Compound; Symmetry; Case; Method; Remark; Result
Zr3Hf4C7; Cm; N_C (site 4 of 7), substituted fraction x = 1/21; PBEsol; -; substitution energy E_sub -2.33 eV
Pt3V; Pm-3m; Nb_V, substituted fraction x = 1/8; HSE06; -; "density of states within about 0.4 eV of the Fermi energy 0.427 states/eV per atom; spin polarisation of the electronic states near the Fermi level 30.25 %; net spin magnetisation per cell 10.4 μB; largest on-site spin moment 1.917 μB"
Ru2Ni3PtAl6; P4/mmm; Ge substituting for Al (site 1 of 3), 16.7% Ge; r2SCAN-L; -; density of states within about 0.4 eV of the Fermi energy 0.428 states/eV per atom
NbPtPd4; Cmmm; neutral Pt vacancy, 36-atom cell; r²SCAN; -; "average outward displacement of the defect's nearest neighbors -0.058 Å; largest displacement of a host atom 0.107 Å"
AlB2N3; -; two-dimensional (2D) nanosheet; r2SCAN+D3(BJ)-ATM; -; IP 5.65 eV
VAu8; I4/mmm; (001) surface, 4.0 Å film; r²SCAN; not the ground state; largest on-site spin moment 2.656 μB
ZnAgAuPt; P4mm; -; PBEsol; -; ΔEf -0.24 eV per atom
MoTa2HfC4; I-4m2; Sn_Ta (site 1 of 2), 25% Sn doping; LDA; -; density of states within about 0.4 eV of the Fermi energy 0.330 states/eV per atom
In5N2PAs2; Cm; neutral v_As (site 1 of 2), supercell of 30 atoms; PBEsol; -; "average outward displacement of the defect's nearest neighbors -0.278 Å; largest displacement of a host atom 0.440 Å"
Zr8Au4ZnHg3; Immm; -; PBEsol; -; "density of states within about 0.4 eV of the Fermi energy 0.936 states/eV per atom; energy relative to the composition-weighted average of Zr2AuZn and Zr2AuHg in their I4/mmm forms 1.367 meV atom⁻¹"
CaIrIn4; Pmma; (001) surface, 22.3 Å film; HSEsol; -; workfunction 3.51 eV
Zn3Pd2PtMg3; P-62m; neutral Zn_Pd, supercell of 27 atoms; PBEsol; -; density of states within about 0.4 eV of the Fermi energy 0.346 states/eV per atom
HfScN2; R-3m; neutral v_Sc, relative to the pure elements, supercell of 28 atoms; PET-MAD-S 1.6 (machine-learned potential); -; defect formation energy 3.53 eV
YHOSe; P21/m; -; PBEsol; -; mean atomic volume 16.2 Å3/atom
ScGeSe; P4/nmm; neutral Ge vacancy, 24-atom cell; PBEsol; doubtful; density of states within about 0.4 eV of the Fermi energy 0.447 states/eV per atom
ZrSSe; Pnma; (010) surface, 5.8 Å film; r²SCAN; -; EA 4.23 eV
RhPt2Ga2; P-3m1; -; LDA; -; density of states within about 0.2 eV of the Fermi energy 0.220 states/eV per atom
Ba6PN2; C2/m; -; SevenNet-l3i5 (machine-learned potential); -; lowest ω_opt(Γ) (< 0 if imaginary) 28.51 cm-1
Ga2ZnCuRh4; P4/mmm; neutral Rh_Zn, relative to the pure elements, supercell of 32 atoms; HSE06; doubtful: it includes the strain energy of another functional's geometry; defect formation energy 1.92 eV
PbSr3O4; Pm-3m; -; r²SCAN; -; mean atomic volume 17.3 Å3/atom
PtSe2; -; Cl substituting for Se in a sheet, 12.5% Cl; PBEsol; -; density of states within about 0.4 eV of the Fermi energy 0.304 states/eV per atom
WNiSi; Pnma; -; r2SCAN+rVV10; -; density of states within about 0.4 eV of the Fermi energy 0.469 states/eV per atom
AlInS3; C2/m; neutral Al_i, relative to the pure elements, supercell of 30 atoms; r2SCAN+D3(BJ)-ATM; -; defect formation energy -1.16 eV
Ti7ZrC4; Pm; neutral v_Ti (site 5 of 5), relative to the pure elements, supercell of 36 atoms; r²SCAN; -; defect formation energy 4.51 eV